Within r2SCAN+rVV10, RuCpEt(CO)2 adsorbed on amorphous SiO2 with 2.1 OSiMe3 and 2.1 OH per nm² (coverage 0.69 per nm², intact) (remark: one small patch, and a learned potential made the glass; the surface is metastable, as it has a lower form) is found to have a shortest nonbonded H···O distance between adsorbate H and surface O of 2.50 Å.